Task: estimate the SevenNet-l3i5 (machine-learned potential) result for chalcopyrite CuGaSe2 (external pressure of 2 GPa).
Answer: lowest zone-center optical phonon frequency (negative if imaginary) 56.46 1/cm

Task: estimate the PBE result for ZrGeO4 [I-4m2].
Answer: lowest zone-center optical phonon frequency (negative if imaginary) 140.3 1/cm

Q: What does r²SCAN give for the scandium aluminum carbide ScAl3C3 [P-6m2]?
A: The lowest zone-center optical phonon frequency (negative if imaginary) is 109.0 1/cm.

Task: estimate the PET-OMat-S (machine-learned potential) result for YSbGa4Al2N8 [I-4m2].
Answer: lowest zone-center optical phonon frequency (negative if imaginary) 65.50 1/cm

Q: What does MACE-MPA-0 (machine-learned potential) give for the silver tin telluride Ag2SnTe3 [Cc]?
A: The lowest zone-center optical phonon frequency (negative if imaginary) is 20.78 1/cm.

Q: What does PBE give for ordered PbSe0.5Te0.5 [P-4m2]?
A: The lowest zone-center optical phonon frequency (negative if imaginary) is 14.84 1/cm.

Task: estimate the r²SCAN result for ordered Ge0.375Si0.625 [Amm2] (biaxial ε_∥ = +4.5%, (001) plane).
Answer: lowest zone-center optical phonon frequency (negative if imaginary) 87.67 1/cm

Task: estimate the GFN1-xTB (tight binding) result for WMoSe4 [P-6m2] (-1% biaxial strain in the (0001) plane) (remark: doubtful: it relaxed to a cell whose proportions differ from the given one's by over 8%).
Answer: lowest zone-center optical phonon frequency (negative if imaginary) 21.32 1/cm